Relaxed structures from a DFT study of these cases:
- MoO2Cl2 adsorbed on a full inhibitor layer of butanethiol (bound by BuSH → C4H9S* + H*; 3.6 per nm²) on bare CoSi2(111), ending in a Si-Co-Si trilayer
- the reaction MoO2Cl2 → MoO2Cl* + Cl* at a full inhibitor layer of butanethiol (bound by BuSH → C4H9S* + H*; 3.6 per nm²) on bare CoSi2(111), ending in a Si-Co-Si trilayer
- the reaction [C4H9S]* + MoO2Cl2 → Cl* + [C4H9S]MoO2Cl* at a full inhibitor layer of butanethiol (bound by BuSH → C4H9S* + H*; 3.6 per nm²) on bare CoSi2(111), ending in a Si-Co-Si trilayer
- MoO2Cl2 adsorbed on a full inhibitor layer of butanethiol (bound by BuSH → C4H9S* + H*; 3.6 per nm²), less one molecule per cell, on bare CoSi2(111), ending in a Si-Co-Si trilayer
- the reaction MoO2Cl2 → MoO2Cl* + Cl* at a full inhibitor layer of butanethiol (bound by BuSH → C4H9S* + H*; 3.6 per nm²), less one molecule per cell, on bare CoSi2(111), ending in a Si-Co-Si trilayer

They can include metastable forms and reference structures, such as a clean host or a free molecule. Learned potentials proposed many of the starting structures, and made any amorphous part.

A slab (C16Cl2Co27H40MoO2S4Si54), relaxed in r2SCAN+rVV10 with the first 27 atoms held:
146
Lattice="11.2586 0 0 -5.6293 9.7502 0 0 0 30" pbc="T T F"
Si 0 0 6
Si 3.753 0 6
Si 7.506 0 6
Si -1.876 3.25 6
Si 1.876 3.25 6
Si 5.629 3.25 6
Si -3.753 6.5 6
Si 0 6.5 6
Si 3.753 6.5 6
Co 0 2.167 6.766
Co 3.753 2.167 6.766
Co 7.506 2.167 6.766
Co -1.876 5.417 6.766
Co 1.876 5.417 6.766
Co 5.629 5.417 6.766
Co -3.753 8.667 6.766
Co 0 8.667 6.766
Co 3.753 8.667 6.766
Si 1.876 1.083 7.532
Si 5.629 1.083 7.532
Si 9.382 1.083 7.532
Si 0 4.333 7.532
Si 3.753 4.333 7.532
Si 7.506 4.333 7.532
Si -1.876 7.583 7.532
Si 1.876 7.583 7.532
Si 5.629 7.583 7.532
Si 0.002 2.152 9.021
Si 3.763 2.164 9.027
Si 7.494 2.172 9.028
Si -1.879 5.429 9.034
Si 1.888 5.428 9.025
Si 5.625 5.422 9.027
Si -3.763 8.664 9.025
Si -0.003 8.669 9.038
Si 3.759 8.668 9.02
Co 9.367 1.077 9.844
Co 0.01 4.331 9.812
Co 1.892 1.07 9.854
Co 5.634 1.08 9.887
Co 3.755 4.335 9.864
Co 7.504 4.345 9.863
Co -1.897 7.592 9.882
Co 1.898 7.593 9.861
Co 5.626 7.579 9.883
Si -0.004 0.007 10.615
Si 1.878 3.239 10.6
Si -1.871 3.253 10.589
Si 5.634 3.252 10.631
Si 0.003 6.506 10.584
Si 3.763 0.001 10.669
Si 3.752 6.495 10.652
Si 7.499 6.507 10.667
Si 1.876 9.746 10.661
Si 0.032 4.332 12.039
Si 1.88 1.056 12.095
Si 5.646 1.08 12.149
Si 9.351 1.115 12.079
Si 3.72 4.336 12.114
Si 7.552 4.362 12.117
Si 1.912 7.598 12.125
Si 5.602 7.597 12.14
Si -1.91 7.587 12.155
Co -1.841 3.266 12.943
Co 0.013 6.494 12.883
Co -0.02 0.04 12.97
Co 1.873 3.223 13.007
Co 5.655 3.264 13.023
Co 3.784 0.047 13.097
Co 3.747 6.447 13.086
Co 7.457 6.511 13.081
Co 1.894 9.741 13.079
Si -0.018 2.178 13.447
Si 5.625 5.387 13.432
Si 3.771 2.22 13.467
Si 7.533 2.242 13.536
Si -1.799 5.407 13.529
Si 1.819 5.397 13.482
Si 0.021 8.597 13.457
Si 3.777 8.682 13.519
Si -3.822 8.688 13.558
H -0.074 0.742 14.397
H -1.257 2.964 14.377
H 1.181 2.952 14.395
H 5.002 2.964 14.435
S 7.773 0.838 15.209
S -2.978 6.096 15.226
S 4.016 7.331 15.215
S -2.517 9.245 15.228
H 1.794 1.49 15.598
H 1.636 7.429 15.602
H 5.444 1.219 15.671
H 6.981 4.093 15.728
C 2.248 0.747 16.248
C 6.252 0.752 16.236
H 8.681 3.951 16.213
C 7.812 4.612 16.213
H 2.408 5.11 16.234
C 2.503 7.257 16.243
H -0.109 5.103 16.316
H 0.382 9.442 16.356
H -5.166 9.345 16.534
H -0.31 6.813 16.671
H 3.038 1.233 16.831
H -0.98 1.736 16.767
H 0.417 2.813 16.843
H 2.595 8.087 16.95
C 2.431 5.925 16.972
H 6.213 6.729 16.99
C -0.108 5.841 17.125
C 1.231 0.071 17.155
H 5.352 5.229 17.236
C -0.224 2.157 17.438
H 6.782 2.462 17.411
C 6.484 1.424 17.578
C 7.453 5.094 17.611
H 3.341 5.789 17.56
C 6.144 5.862 17.655
H -3.903 9.023 17.718
H -0.938 5.616 17.795
H 8.449 0.604 17.904
C 1.21 5.813 17.881
H -3 5.716 18.008
C 0.575 1.055 18.126
H 5.521 1.451 18.102
H -0.737 2.786 18.169
H 7.394 4.224 18.274
H 1.291 4.879 18.446
C 7.512 0.723 18.459
O -1.171 8.77 18.478
H 1.236 6.619 18.626
H 1.52 9.464 18.686
H -0.082 0.488 18.794
H 1.344 1.499 18.767
C 5.773 6.321 19.057
H 4.841 6.891 19.062
H 8.225 2.459 19.546
H 6.553 6.96 19.479
H 5.65 5.471 19.733
C 7.783 1.48 19.75
O -1.868 6.551 20.002
Mo -1.46 8.19 20.046
H 6.861 1.642 20.314
H 8.471 0.933 20.397
Cl -3.152 9.375 20.985
Cl 0.389 8.482 21.327

A slab (C16Cl2Co27H40MoO2S4Si54), relaxed in r2SCAN+rVV10 with the first 27 atoms held:
146
Lattice="11.2586 0 0 -5.6293 9.7502 0 0 0 30" pbc="T T F"
Si 0 0 6
Si 3.753 0 6
Si 7.506 0 6
Si -1.876 3.25 6
Si 1.876 3.25 6
Si 5.629 3.25 6
Si -3.753 6.5 6
Si 0 6.5 6
Si 3.753 6.5 6
Co 0 2.167 6.766
Co 3.753 2.167 6.766
Co 7.506 2.167 6.766
Co -1.876 5.417 6.766
Co 1.876 5.417 6.766
Co 5.629 5.417 6.766
Co -3.753 8.667 6.766
Co 0 8.667 6.766
Co 3.753 8.667 6.766
Si 1.876 1.083 7.532
Si 5.629 1.083 7.532
Si 9.382 1.083 7.532
Si 0 4.333 7.532
Si 3.753 4.333 7.532
Si 7.506 4.333 7.532
Si -1.876 7.583 7.532
Si 1.876 7.583 7.532
Si 5.629 7.583 7.532
Si 0.001 2.153 9.022
Si 3.762 2.164 9.027
Si 7.494 2.171 9.027
Si -1.879 5.428 9.034
Si 1.887 5.429 9.025
Si 5.625 5.421 9.027
Si -3.763 8.664 9.026
Si -0.003 8.668 9.038
Si 3.758 8.67 9.02
Co 9.365 1.079 9.845
Co 0.009 4.331 9.813
Co 1.891 1.071 9.853
Co 5.634 1.08 9.886
Co 3.753 4.336 9.864
Co 7.504 4.345 9.861
Co -1.897 7.592 9.879
Co 1.898 7.594 9.862
Co 5.624 7.58 9.881
Si -0.005 0.008 10.615
Si 1.876 3.239 10.6
Si -1.872 3.253 10.592
Si 5.633 3.252 10.63
Si 0.002 6.507 10.585
Si 3.762 0.001 10.666
Si 3.752 6.495 10.651
Si 7.498 6.507 10.663
Si 1.876 9.747 10.664
Si 0.031 4.333 12.04
Si 1.879 1.057 12.093
Si 5.646 1.08 12.148
Si 9.349 1.116 12.081
Si 3.718 4.336 12.114
Si 7.552 4.36 12.115
Si 1.913 7.599 12.127
Si 5.6 7.598 12.138
Si -1.91 7.586 12.152
Co -1.842 3.267 12.948
Co 0.013 6.496 12.884
Co -0.02 0.041 12.969
Co 1.871 3.223 13.008
Co 5.653 3.264 13.021
Co 3.783 0.048 13.09
Co 3.748 6.449 13.087
Co 7.454 6.509 13.073
Co 1.894 9.743 13.085
Si -0.018 2.179 13.449
Si 5.624 5.386 13.427
Si 3.768 2.22 13.465
Si 7.531 2.244 13.541
Si -1.801 5.411 13.532
Si 1.819 5.398 13.484
Si 0.019 8.598 13.455
Si 3.776 8.684 13.522
Si -3.822 8.685 13.551
H -0.076 0.74 14.397
H -1.256 2.961 14.381
H 1.184 2.951 14.398
H 4.996 2.966 14.432
S 7.758 0.843 15.221
S -2.999 6.094 15.223
S 4.029 7.333 15.215
S -2.511 9.236 15.217
H 5.42 1.2 15.643
H 1.763 1.451 15.605
H 1.65 7.398 15.609
H 6.978 4.082 15.748
C 2.243 0.719 16.249
C 6.22 0.742 16.224
H 8.695 3.936 16.165
C 7.827 4.596 16.205
H 0.008 4.965 16.248
H 2.514 5.094 16.243
C 2.521 7.244 16.249
H 0.362 9.428 16.334
H -5.134 9.266 16.548
H -0.291 6.663 16.59
H 3.027 1.226 16.822
H 10.276 1.63 16.777
H 0.382 2.744 16.886
C 2.481 5.91 16.979
H 6.061 6.519 17.028
H 2.6 8.077 16.953
C -0.054 5.704 17.053
C 1.254 0.013 17.165
H 6.662 2.46 17.434
C -0.247 2.062 17.464
H 5.391 4.966 17.481
C 6.405 1.406 17.577
C 7.523 5.067 17.62
H 3.38 5.814 17.591
H -0.893 5.434 17.695
H -3.85 8.979 17.72
C 6.152 5.707 17.757
H 8.396 0.675 17.945
C 1.239 5.746 17.852
H -2.967 5.777 17.939
C 0.576 0.974 18.144
H 5.43 1.389 18.081
H -0.787 2.666 18.198
H 7.605 4.212 18.3
H 1.346 4.821 18.428
O -1.202 8.425 18.388
C 7.437 0.729 18.471
H 1.202 6.558 18.589
H 1.488 9.448 18.656
H -0.067 0.385 18.806
H 1.335 1.429 18.789
C 5.89 6.242 19.157
H 4.894 6.682 19.243
H 6.614 7.018 19.42
H 8.026 2.455 19.649
C 7.624 1.45 19.798
H 5.973 5.451 19.907
Mo -1.248 8.16 20.062
H 6.676 1.541 20.331
H 8.311 0.909 20.45
Cl -1.602 5.964 20.53
O 0.207 8.655 20.759
Cl -2.984 9.327 20.943

A slab (C16Cl2Co27H40MoO2S4Si54), relaxed in r2SCAN+rVV10 with the first 27 atoms held:
146
Lattice="11.2586 0 0 -5.6293 9.7502 0 0 0 30" pbc="T T F"
Si 0 0 6
Si 3.753 0 6
Si 7.506 0 6
Si -1.876 3.25 6
Si 1.876 3.25 6
Si 5.629 3.25 6
Si -3.753 6.5 6
Si 0 6.5 6
Si 3.753 6.5 6
Co 0 2.167 6.766
Co 3.753 2.167 6.766
Co 7.506 2.167 6.766
Co -1.876 5.417 6.766
Co 1.876 5.417 6.766
Co 5.629 5.417 6.766
Co -3.753 8.667 6.766
Co 0 8.667 6.766
Co 3.753 8.667 6.766
Si 1.876 1.083 7.532
Si 5.629 1.083 7.532
Si 9.382 1.083 7.532
Si 0 4.333 7.532
Si 3.753 4.333 7.532
Si 7.506 4.333 7.532
Si -1.876 7.583 7.532
Si 1.876 7.583 7.532
Si 5.629 7.583 7.532
Si 0.001 2.131 9.019
Si 3.767 2.165 9.026
Si 7.492 2.175 9.03
Si -1.891 5.426 9.032
Si 1.905 5.427 9.026
Si 5.625 5.426 9.025
Si -3.762 8.668 9.025
Si -0.002 8.693 9.044
Si 3.769 8.668 9.023
Co 9.361 1.065 9.838
Co 0.013 4.315 9.794
Co 1.898 1.068 9.855
Co 5.634 1.088 9.899
Co 3.758 4.337 9.856
Co 7.502 4.356 9.862
Co -1.891 7.602 9.902
Co 1.897 7.607 9.878
Co 5.632 7.581 9.88
Si 0.008 6.488 10.433
Si -0.002 0.009 10.613
Si 1.892 3.234 10.589
Si 9.382 3.243 10.557
Si 5.635 3.256 10.625
Si 3.755 6.501 10.649
Si 3.769 0.016 10.688
Si 7.497 0.006 10.687
Si -3.758 6.517 10.668
Si 0.048 4.293 12.013
Si 1.88 1.068 12.098
Si 9.349 1.108 12.073
Si 3.737 4.343 12.099
Si 7.545 4.373 12.109
Si 5.602 7.614 12.136
Si 5.644 1.086 12.175
Si -1.9 7.649 12.188
Si 1.909 7.648 12.169
Co 0.015 6.473 12.664
Co -1.83 3.26 12.888
Co -0.022 0.051 12.959
Co 1.88 3.236 13.003
Co 5.659 3.295 13.005
Co 7.517 0.01 13.095
Co 3.773 0.076 13.116
Co 3.749 6.461 13.051
Co 7.47 6.54 13.105
Si -1.789 5.4 13.378
Si 1.827 5.411 13.383
Si 5.626 5.413 13.432
Si -0.015 2.187 13.452
Si 3.777 2.252 13.468
Si 7.541 2.263 13.499
Si 0.02 8.568 13.624
Si -3.831 8.709 13.569
Si 3.778 8.693 13.553
H -1.258 2.977 14.34
H -0.087 0.748 14.383
H 1.177 2.944 14.393
H 5.005 3.013 14.419
O -0.107 7.912 15.122
S 7.773 0.976 15.224
S -2.847 6.061 15.186
S 4.138 7.301 15.191
S -2.542 9.363 15.261
H 5.432 1.388 15.544
H 1.837 1.617 15.696
H 7.027 4.19 15.719
H 8.75 3.845 16.002
H 1.94 6.683 16.041
H 2.585 4.46 16.122
C 6.217 0.991 16.186
C 7.948 4.562 16.176
H -5.24 9.241 16.222
C 2.117 0.764 16.316
H 4.323 4.604 16.355
C 2.761 7.287 16.418
H 0.391 9.689 16.362
H 2.417 8.319 16.471
Mo -1.266 7.395 16.646
H -0.46 1.759 16.699
C 3.381 4.387 16.867
Cl -0.207 5.295 16.938
C 0.905 0.107 16.964
H 2.845 1.108 17.054
H 3.422 3.345 17.193
H 6.186 2.798 17.373
H 6.573 6.626 17.369
C -0.073 1.141 17.521
C 6.302 1.72 17.514
C 7.78 4.873 17.651
H 5.67 5.169 17.738
O -2.58 7.701 17.655
C 3.306 6.809 17.762
H 4.362 7.085 17.828
H -4.39 9.185 17.756
H 10.325 0.597 17.921
H 8.409 1.959 17.914
H -2.57 5.318 18.048
C 3.122 5.315 18.049
C 6.574 5.725 17.992
H 5.426 1.387 18.084
H 7.793 0.35 18.225
H 1.309 2.678 18.205
H 7.698 3.908 18.156
C 7.555 1.413 18.33
Cl 0.22 8.238 18.304
H 2.098 5.153 18.394
H 2.79 7.377 18.539
C 0.517 2.038 18.601
H 3.775 5.048 18.886
H -0.242 2.7 19.021
H 0.939 1.443 19.416
C 6.551 6.115 19.462
H -3.825 6.706 19.713
H 5.667 6.707 19.709
C 7.38 1.741 19.805
H 7.082 2.783 19.953
H 6.544 5.229 20.103
H 6.603 1.11 20.242
H 8.303 1.578 20.364

A slab (C16Cl2Co27H40MoO2S4Si54, net moment 1 μB), relaxed in r2SCAN+rVV10 with the first 27 atoms held:
146
Lattice="11.2586 0 0 -5.6293 9.7502 0 0 0 30" pbc="T T F"
Si 0 0 6
Si 3.753 0 6
Si 7.506 0 6
Si -1.876 3.25 6
Si 1.876 3.25 6
Si 5.629 3.25 6
Si -3.753 6.5 6
Si 0 6.5 6
Si 3.753 6.5 6
Co 0 2.167 6.766
Co 3.753 2.167 6.766
Co 7.506 2.167 6.766
Co -1.876 5.417 6.766
Co 1.876 5.417 6.766
Co 5.629 5.417 6.766
Co -3.753 8.667 6.766
Co 0 8.667 6.766
Co 3.753 8.667 6.766
Si 1.876 1.083 7.532
Si 5.629 1.083 7.532
Si 9.382 1.083 7.532
Si 0 4.333 7.532
Si 3.753 4.333 7.532
Si 7.506 4.333 7.532
Si -1.876 7.583 7.532
Si 1.876 7.583 7.532
Si 5.629 7.583 7.532
Si 0 2.127 9.019
Si 3.767 2.165 9.026
Si 7.491 2.175 9.031
Si -1.893 5.424 9.031
Si 1.906 5.426 9.026
Si 5.626 5.426 9.025
Si -3.761 8.669 9.025
Si -0.001 8.695 9.044
Si 3.769 8.668 9.023
Co 9.359 1.065 9.84
Co 0.012 4.311 9.788
Co 1.898 1.068 9.855
Co 5.633 1.088 9.902
Co 3.758 4.337 9.856
Co 7.502 4.356 9.863
Co -1.889 7.602 9.905
Co 1.897 7.608 9.88
Co 5.634 7.581 9.881
Si 0.009 6.483 10.416
Si -0.003 0.01 10.612
Si 1.892 3.234 10.587
Si 9.383 3.242 10.559
Si 5.635 3.256 10.625
Si 3.756 6.502 10.647
Si 3.769 0.017 10.688
Si 7.496 0.007 10.69
Si -3.757 6.517 10.666
Si 0.05 4.293 12.007
Si 1.88 1.072 12.097
Si 9.345 1.109 12.076
Si 3.736 4.344 12.099
Si 7.548 4.375 12.109
Si 5.602 7.613 12.136
Si 5.644 1.083 12.18
Si -1.9 7.653 12.191
Si 1.912 7.65 12.172
Co 0.015 6.477 12.646
Co -1.828 3.262 12.89
Co -0.023 0.052 12.958
Co 1.88 3.237 13.004
Co 5.661 3.296 13.006
Co 3.75 6.462 13.047
Co 7.512 0.009 13.107
Co 3.771 0.077 13.126
Co 7.476 6.543 13.113
Si -0.014 2.187 13.449
Si -1.778 5.403 13.373
Si 1.82 5.417 13.376
Si 5.627 5.415 13.426
Si 3.778 2.256 13.468
Si 7.541 2.264 13.497
Si 0.017 8.55 13.633
Si -3.833 8.713 13.557
Si 3.777 8.692 13.551
H -1.255 2.976 14.342
H -0.088 0.747 14.383
H 1.177 2.946 14.392
H 5.001 3.022 14.418
S 7.77 0.984 15.231
S -2.849 6.073 15.177
S 4.148 7.293 15.186
O -0.118 7.928 15.166
S -2.562 9.376 15.254
H 5.431 1.416 15.551
H 1.816 1.623 15.701
H 7.03 4.208 15.72
H 8.749 3.858 16.002
H 1.954 6.678 16.039
H 2.58 4.464 16.137
C 6.215 1.014 16.192
C 7.951 4.58 16.176
H -5.24 9.234 16.235
C 2.106 0.772 16.318
H 4.318 4.588 16.372
C 2.773 7.288 16.414
H 0.382 9.714 16.366
H 2.428 8.319 16.461
H -0.474 1.745 16.711
Mo -1.207 7.405 16.692
C 3.374 4.386 16.885
C 0.904 0.106 16.974
Cl -0.213 5.298 16.967
H 2.837 1.122 17.051
H 3.4 3.347 17.219
H 6.188 2.819 17.379
H 6.586 6.652 17.368
C -0.082 1.131 17.533
C 6.304 1.742 17.521
C 7.779 4.889 17.652
H 5.672 5.201 17.724
O -2.543 7.69 17.683
C 3.319 6.817 17.76
H 4.378 7.084 17.817
H -4.383 9.187 17.766
H 10.32 0.581 17.934
H 8.412 1.984 17.915
C 6.577 5.749 17.988
H 5.429 1.413 18.095
H -2.572 5.327 18.058
C 3.127 5.326 18.061
H 7.804 0.375 18.227
H 1.294 2.674 18.218
H 7.687 3.925 18.155
C 7.561 1.437 18.334
Cl 0.251 8.253 18.34
H 2.105 5.172 18.415
H 2.815 7.395 18.538
C 0.502 2.033 18.613
H 3.783 5.061 18.896
H -0.261 2.694 19.028
H 0.922 1.442 19.431
C 6.545 6.133 19.459
H -3.828 6.716 19.72
H 5.664 6.73 19.702
C 7.39 1.765 19.809
H 7.091 2.806 19.958
H 6.527 5.244 20.096
H 6.616 1.133 20.251
H 8.316 1.603 20.365

A slab (C16Cl2Co27H40MoO2S4Si54), relaxed in r2SCAN+rVV10 with the first 27 atoms held:
146
Lattice="11.2586 0 0 -5.6293 9.7502 0 0 0 30" pbc="T T F"
Si 0 0 6
Si 3.753 0 6
Si 7.506 0 6
Si -1.876 3.25 6
Si 1.876 3.25 6
Si 5.629 3.25 6
Si -3.753 6.5 6
Si 0 6.5 6
Si 3.753 6.5 6
Co 0 2.167 6.766
Co 3.753 2.167 6.766
Co 7.506 2.167 6.766
Co -1.876 5.417 6.766
Co 1.876 5.417 6.766
Co 5.629 5.417 6.766
Co -3.753 8.667 6.766
Co 0 8.667 6.766
Co 3.753 8.667 6.766
Si 1.876 1.083 7.532
Si 5.629 1.083 7.532
Si 9.382 1.083 7.532
Si 0 4.333 7.532
Si 3.753 4.333 7.532
Si 7.506 4.333 7.532
Si -1.876 7.583 7.532
Si 1.876 7.583 7.532
Si 5.629 7.583 7.532
Si 0.008 2.152 9.043
Si 3.76 2.159 9.034
Si 7.49 2.169 9.031
Si -1.863 5.444 9.038
Si 1.888 5.434 9.037
Si 5.605 5.43 9.028
Si -3.759 8.677 9.027
Si -0.002 8.664 9.036
Si 3.755 8.663 9.024
Co 9.367 1.07 9.828
Co 0.021 4.336 9.842
Co 7.502 4.367 9.796
Co 1.894 1.08 9.867
Co 5.63 1.063 9.876
Co 3.738 4.329 9.863
Co -1.888 7.61 9.896
Co 1.89 7.59 9.869
Co 5.622 7.589 9.855
Si -1.876 3.252 10.535
Si 0.004 0.019 10.619
Si 5.631 3.255 10.57
Si -3.761 6.524 10.64
Si 0.002 6.503 10.591
Si 3.755 6.488 10.646
Si 3.755 0.022 10.703
Si 1.879 3.236 10.651
Si 1.879 9.742 10.665
Si 7.534 4.397 12.012
Si 1.893 1.096 12.134
Si 5.637 1.071 12.14
Si 9.384 1.109 12.068
Si 0.037 4.273 12.115
Si 3.73 4.293 12.14
Si 1.902 7.579 12.138
Si 5.607 7.619 12.1
Si -1.915 7.605 12.172
Co 9.328 3.272 12.836
Co 5.708 3.265 12.87
Co -0.012 6.474 12.888
Co -0.007 0.066 12.971
Co 3.764 6.467 13.019
Co 7.433 6.529 13.038
Co 3.782 0.088 13.134
Co 1.869 3.205 13.063
Co 1.911 9.713 13.088
Si 5.618 5.377 13.346
Si 7.549 2.182 13.501
Si -1.859 5.394 13.486
Si 0.011 8.605 13.458
Si 3.818 8.684 13.525
Si 1.868 5.432 13.559
Si -3.821 8.703 13.551
Si -0.098 2.202 13.651
Si 3.852 2.271 13.718
H 6.318 2.956 14.278
H 8.845 3.197 14.28
H -0.058 0.333 14.448
H 2.21 2.746 14.461
S 4.256 7.265 15.139
S 7.941 0.731 15.193
S -3.07 6.098 15.165
O -0.177 2.694 15.267
S -2.559 9.222 15.252
H 6.925 4.056 15.538
Mo 0.893 4.255 15.499
H 1.49 1.246 15.849
Cl 4.385 2.667 15.787
H 5.638 0.587 15.907
H 1.997 7.419 15.974
C 7.559 4.684 16.156
C 6.592 0.387 16.386
C 2.06 0.501 16.397
C 2.952 7.103 16.398
H 8.441 4.115 16.461
O 2.118 3.987 16.603
H 2.892 6.036 16.609
H 5.954 9.006 16.601
H 1.021 9.068 16.599
Cl -0.363 5.679 16.847
H 2.787 1.021 17.021
H 6.109 6.017 17.028
C -4.464 9.336 17.221
H 6.755 2.283 17.362
C 6.784 5.216 17.356
H 10.3 1.344 17.511
H -3.905 8.435 17.495
H 3.393 8.936 17.452
C 6.784 1.225 17.637
H 6.133 4.41 17.717
C 3.343 7.861 17.654
H 0.444 2.334 17.879
H 4.354 7.558 17.951
H 7.777 1.041 18.063
H -2.909 6.478 18.127
H 4.727 1.127 18.242
C -0.175 1.518 18.254
C 0.648 0.259 18.495
C 7.668 5.704 18.496
H 1.361 7.84 18.5
C 5.711 0.947 18.686
H 8.308 4.878 18.825
C 2.379 7.574 18.801
H 2.358 6.495 18.989
H 5.671 9.278 19.039
H 0.107 9.64 18.969
H 1.499 0.491 19.146
H -0.645 1.862 19.178
H 6.244 7.089 19.361
H 5.83 2.881 19.655
C 6.853 6.235 19.666
C 5.888 1.822 19.919
H 2.812 9.399 19.892
H 6.175 5.47 20.053
C 2.767 8.321 20.07
H 6.862 1.651 20.386
H 3.752 8.005 20.423
H -3.766 6.561 20.488
H 5.119 1.623 20.667
H 2.051 8.144 20.874

A slab (C16Cl2Co27H40MoO2S4Si54), relaxed in r2SCAN+rVV10 with the first 27 atoms held:
146
Lattice="11.2586 0 0 -5.6293 9.7502 0 0 0 30" pbc="T T F"
Si 0 0 6
Si 3.753 0 6
Si 7.506 0 6
Si -1.876 3.25 6
Si 1.876 3.25 6
Si 5.629 3.25 6
Si -3.753 6.5 6
Si 0 6.5 6
Si 3.753 6.5 6
Co 0 2.167 6.766
Co 3.753 2.167 6.766
Co 7.506 2.167 6.766
Co -1.876 5.417 6.766
Co 1.876 5.417 6.766
Co 5.629 5.417 6.766
Co -3.753 8.667 6.766
Co 0 8.667 6.766
Co 3.753 8.667 6.766
Si 1.876 1.083 7.532
Si 5.629 1.083 7.532
Si 9.382 1.083 7.532
Si 0 4.333 7.532
Si 3.753 4.333 7.532
Si 7.506 4.333 7.532
Si -1.876 7.583 7.532
Si 1.876 7.583 7.532
Si 5.629 7.583 7.532
Si 0.001 2.14 9.028
Si 3.753 2.147 9.037
Si 7.502 2.166 9.035
Si -1.882 5.435 9.029
Si 1.902 5.43 9.025
Si 5.633 5.438 9.043
Si -3.771 8.679 9.032
Si -0.009 8.68 9.024
Si 3.78 8.68 9.028
Co 0.014 4.329 9.808
Co 3.749 4.335 9.83
Co 7.52 4.363 9.836
Co 1.905 7.615 9.846
Co 1.88 1.077 9.885
Co 5.628 1.052 9.875
Co 9.373 1.072 9.85
Co -1.898 7.609 9.902
Co 5.629 7.592 9.895
Si 0.025 6.503 10.393
Si 5.636 3.254 10.511
Si -1.871 3.244 10.573
Si 1.888 3.249 10.615
Si 3.756 6.491 10.598
Si 3.745 0.031 10.701
Si 7.516 0.007 10.67
Si 11.253 0.002 10.66
Si 7.482 6.517 10.677
Si 0.036 4.33 12.043
Si 1.884 1.099 12.15
Si 5.628 1.053 12.136
Si 9.352 1.079 12.099
Si 3.802 4.262 12.095
Si 7.574 4.385 12.088
Si 1.915 7.646 12.122
Si 5.572 7.576 12.196
Si -1.988 7.674 12.174
Co -0.058 6.57 12.612
Co 5.736 3.206 12.768
Co -1.824 3.26 12.91
Co 3.693 6.418 12.898
Co 11.212 0.032 13.016
Co 1.888 3.296 12.987
Co 7.471 6.534 13.067
Co 1.885 9.74 13.139
Co 3.753 0.084 13.159
Si -1.8 5.418 13.388
Si -0.007 8.624 13.411
Si -0.008 2.188 13.471
Si 7.557 2.255 13.498
Si 5.622 5.364 13.519
Si 1.703 5.507 13.45
Si 3.819 2.275 13.624
Si -3.859 8.692 13.623
Si 3.754 8.589 13.657
H 6.174 2.989 14.245
H -0.123 0.738 14.425
H 1.166 2.862 14.384
H -1.261 2.992 14.359
Mo 3.373 4.741 15.139
O 5.263 5.073 15.115
S 7.74 0.934 15.225
O 3.75 2.844 15.196
S -2.756 6.146 15.164
S -2.592 9.317 15.298
H 5.379 1.326 15.589
H 1.541 1.437 15.59
S 3.875 7.456 15.591
Cl 1.031 5.476 15.684
H 7.153 4.298 15.903
H 8.899 3.952 16.048
C 6.195 0.984 16.22
C 8.116 4.691 16.222
C 2.108 0.807 16.267
H 1.825 8.397 16.466
H 0.357 9.698 16.499
H 2.866 1.436 16.729
H -5.212 9.343 16.8
H -0.946 1.824 16.88
H 0.43 2.932 16.944
C 2.71 7.95 16.914
H 6.343 2.919 17.126
C 1.219 0.149 17.302
H 6.966 6.956 17.266
C 6.362 1.873 17.439
H 2.419 6.995 17.352
C -0.198 2.27 17.544
Cl 3.47 4.63 17.521
H 9.223 0.057 17.572
C 8.077 5.162 17.668
H 5.977 5.602 17.746
H 7.337 1.691 17.907
H -2.225 5.634 17.922
H -3.832 9.172 17.88
H 4.301 1.956 18.018
C 6.922 6.109 17.96
C 3.363 8.816 17.973
C 0.628 1.198 18.249
H -0.724 2.899 18.267
H 7.994 4.27 18.303
H 4.317 8.362 18.264
C 5.253 1.661 18.466
H 5.175 0.598 18.721
H 1.443 1.678 18.803
H 1.485 9.321 18.9
H 0.012 0.681 18.99
C 2.465 8.936 19.201
C 6.935 6.618 19.394
H 5.531 3.554 19.468
H -3.399 7.158 19.616
H 6.099 7.295 19.585
H 2.287 7.936 19.609
C 5.49 2.491 19.72
H 8.873 1.093 19.886
H 6.859 5.792 20.106
H 6.432 2.217 20.202
C 8.693 0.086 20.273
H 4.687 2.355 20.446
H 4.021 9.442 20.623
H 8.033 0.172 21.137
